tetragonal Nb2W2CN (#99) | r2SCAN+rVV10 | electronic density of states near the Fermi level (within about 0.2 eV): 0.295 states/eV per atom
α-quartz SiO2 (P3221) | BKS (force field) | energy relative to the P6322 phase: -83.25 meV per atom
cubic Ta6GeSi (#200), biaxial ε∥ = -2%, (001) plane | MACE-MPA-0 (machine-learned potential) | mean atomic volume: 16.1 Å³/atom
rhombohedral LuIn2GaO6 (#146) | PBE (remark: without LO-TO splitting) | highest Γ-point phonon frequency: 594 cm⁻¹
tetragonal K2NaCl3 (#139) | PBE | average electron effective mass: 0.45 m₀
monoclinic ZrTiN2 (#12) | LAK | electronic density of states near the Fermi level (within about 0.2 eV): 0.398 states/eV per atom
tetragonal BaPbTiSnO6 (#119) | PBE | cell length a: 5.758 Å | length of lattice vector c: 8.143 Å | D_calc: 7.467 g/cm^3 | average nearest-neighbor distance: 2.176 Å
Cu2InAlO4 (P-3m1), -1.6% biaxial strain in the (0001) plane | RPBE | average electron effective mass: 0.51 m₀